Calculated properties

compound & space group & system & method & result \\
\hline
YGaTe (yttrium gallium telluride) & P4/nmm, No. 129 & - & r2SCAN+rVV10 & net magnetic moment μ 0.00 Bohr magnetons per atom \\
Ti5Pt2B8 & Pmmm & - & DFT-r2SCAN & D$_{calc}$ 7.98 g cm⁻³; energy relative to competing phases 35 meV atom⁻¹; cohesive energy per atom 6.67 eV per atom; density of states at the Fermi level 0.23 per eV per atom \\
BaLa$_{2}$O$_{4}$ (barium lanthanum oxide) & P1, No. 1 & - & HSEsol & volume 19.9 Å3/atom \\
FeCo2Si3 & Pnma & - & DFT-r2SCAN & D$_{calc}$ 6.16 g cm⁻³; energy relative to competing phases 98 meV atom⁻¹; cohesive energy per atom 5.01 eV per atom; density of states at the Fermi level 0.32 per eV per atom \\
Zn2Ti3O8 & P21/c & - & DFT-r2SCAN & volume 10.2 Å3/atom \\
In$_{2}$AsP & I-42d, No. 122 & (211) surface & r2SCAN+rVV10 & surface energy γ 0.89 J m⁻² \\
ScGe (scandium monogermanide) & Cmcm, No. 63 & (010) surface & RPBE & DFT-RPBE adsorption energy E$_{ads}$ of N -0.27 eV \\
intermetallic RePt$_{3}$ & R-3m, No. 166 & - & DFT-r2SCAN & net magnetic moment μ 0.00 Bohr magnetons per atom \\